{"formula": "rock-salt TmAs", "sg": "Fm-3m", "xc": "HSEsol", "lattice parameter a [Å]": 5.665, "lab value": "a = 5.711 Å (NaCl type)"}